Calculated properties

Cu2ZnAu6 [No. 2] by DFT (PBEsol) -> average bond length from Zn to its 12 closest atoms 2.743 angstrom